DFT results

Q: What does r2SCAN+U give for Fe$_6$Ti$_4$O$_{15}$ [P$\bar{1}$, triclinic] (remark: the magnetic order is undecided)?
A: The maximum local moment m$_{max}$ is 3.92 μB, the μ$_{0M}$ is 0.71 T and the min(E$_{non}$-FM) − E$_{FM}$ is -50 meV per magnetic atom.

Task: estimate the r2SCAN+U result for Ca$_3$Fe$_2$Si$_4$O$_{14}$ [C2/c, monoclinic].
Answer: maximum local moment m$_{max}$ 3.89 μB, μ$_{0M}$ 0.00 T and min(E$_{non}$-FM) − E$_{FM}$ -55 meV per magnetic atom